Computed values

r²SCAN+rVV10 run on Si(100)-(2×1), with one H on each dimer atom, F atom (in C4F5; bonded to C; F-C 1.31 Å; one of 4 alike) of reacted hexafluorobutadiene (split into C4F5 (on Si) and F (on Si)), coverage 0.85 per nm² (remark: other products may be lower) finished: height relative to the topmost heavy atom of the surface before adsorption = 3.7 angstrom
r²SCAN+rVV10 run on bare m-ZrO2(-111) surface, Mo atom (bonded to 2 O and 2 Cl, and to 2 O of the surface) of intact adsorbed MoO2Cl2, surface coverage 0.75 nm⁻² (remark: at best metastable, as a reacted form is lower) finished: height relative to the topmost heavy atom of the surface before adsorption = 1.3 angstrom